Computed values

cubic AlPt<sub>3</sub> by HSE12s -> density of states within about 0.4 eV of the Fermi level 0.498 states/eV per atom
Pd4Ag5Sn3 [P3m1], In substituting for Sn (next to 6 Ag and 6 Sn), 1 in 12 by DFT-PBEsol -> density of states within about 0.4 eV of the Fermi level 0.372 states/eV per atom